Computed values

r²SCAN+U+rVV10 shifted to the HSE06 gap predicts that monoclinic Rb3NaV2Cl9 in C2/m has a calculated onset above band gap of 0.00 eV, an onset of direct absorption at 10 per μm of 0.58 eV, a direct absorption at 589 nm of 0.00 per μm and an efficiency of an ideal solar cell 0.5 μm thick by direct absorption of 5.2 %.
r²SCAN+rVV10 gives Ba8SbP4 in C2/m a nearest neighbours (Ba–P) of 3.07 Å and a nearest neighbours (Ba–Sb) of 3.50 Å.
r²SCAN + spin-orbit coupling predicts that tetragonal Na2MnGe2Se6 in I4/mcm has an orbital moments (spins along c, Mn) of 0.011 μB and an orbital moments (spins along a, Mn) of 0.014 μB.
r²SCAN predicts that 189Os Mössbauer spectroscopy of hexagonal HfOsSi in P-62m has an isomer shift against a source of ¹⁸⁹Ir (Os) of -0.07 mm/s, a quadrupole coupling (Os) of 11.69 mm/s, a field gradient Vzz (Os) of 16.4 ×10²¹ V/m² and a field gradient's asymmetry (Os) of 0.34.
r²SCAN predicts that monoclinic Zr2IrPd in P21/m has a field gradient Vzz (Ir) of 23.7 ×10²¹ V/m², a field gradient's asymmetry (Ir) of 0.28, a quadrupole coupling size (Ir) of 467 MHz and a highest NQR line (Ir) of 236 MHz.
r²SCAN gives hexagonal BaAu2Zn3 in P6/mmm a quadrupole coupling size (Au) of 155 MHz and a highest NQR line (Au) of 77.3 MHz.
r²SCAN + spin-orbit coupling predicts that tetragonal Cu2MnTiS4 in I-42m has an orbital moments (spins along [110], Mn) of 0.004 μB and an orbital moments (spins along c, Mn) of 0.005 μB.
r²SCAN gives tetragonal Y2Pt3AuAl4 in P-4m2 a field gradient Vzz (Au) of 2.86 ×10²¹ V/m², a field gradient's asymmetry (Au) of 0.00, a quadrupole coupling size (Au) of 37.8 MHz and a highest NQR line (Au) of 18.9 MHz.
r²SCAN predicts that rhombohedral RbTeF6 in R-3m has an electron mass (in the ab plane) of 5.2 m_e and an electron mass (along c) of 7.8 m_e.
r²SCAN predicts that monoclinic Ca2MgMoO6 in P21/c has an electron polaron mass of 4.0 m_e.
r²SCAN predicts that monoclinic Pd8Au2Sn in C2/m has a field gradient Vzz (Au) of 0.86 ×10²¹ V/m², a field gradient's asymmetry (Au) of 0.85, a quadrupole coupling size (Au) of 11.3 MHz and a highest NQR line (Au) of 6.31 MHz.
HSE gives interstitial boron in monoclinic lanthanum metaborate in C2/c (remark: further charges may be stable) a transition level above valence band (+3/+1) of 3.31 eV, a transition level below conduction band (+3/+1) of 4.08 eV, a transition level above valence band (+1/-1) of 4.34 eV, a transition level below conduction band (+1/-1) of 3.05 eV, a transition level above valence band (-1/-2) of 6.06 eV and a transition level below conduction band (-1/-2) of 1.33 eV.
r²SCAN+rVV10 with HSE06 band edges predicts that tungsten-site niobium in monoclinic WO(P2O7) in C2/m (optimal growth conditions for forming the defect) (remark: further charges may be stable) has a formation energy with Fermi level in mid gap of 1.47 eV.
r²SCAN predicts that monoclinic MnNi2Pd8 in C2/m has a quadrupole coupling size (Ni) of 10.5 MHz and a highest NQR line (Ni) of 5.79 MHz.
r²SCAN predicts that the 197Au Mössbauer spectrum of Pt3AuB in R-3m has a quadrupole splitting (Au) of 1.49 mm/s, a field gradient Vzz (Au) of 14.1 ×10²¹ V/m² and a field gradient's asymmetry (Au) of 0.00.
r²SCAN + spin-orbit coupling gives orthorhombic CrCo5Pt6 in Immm an orbital moments (spins along a, Cr) of 0.045 μB and an orbital moments (spins along c, Cr) of 0.054 μB.